Q: What does rVV10 give for hexagonal AlN (P-6m2, no. 187) (initial structure: P-6m2)?
A: The formation energy is -1.10 eV/atom.
Measurements on AlN (P63mc) find a formation enthalpy of -76.1 kcal/mol (298 K, dissociation pressure).

Task: estimate the PBEsol result for hexagonal TaWMoP3 (P-6m2, no. 187) (ordered, space group P-6m2, 14% unlike pairs).
Answer: mean atomic volume 14.6 A^3/atom